the study of adsorption in HSE06+D4 (starting from r2SCAN's structures) run on (1 0 0) Li2 O6 Te1 Ti1 surface in Pnn2 finished: adsorption energy of NH3 by HSE06+D4 = -1.26 eV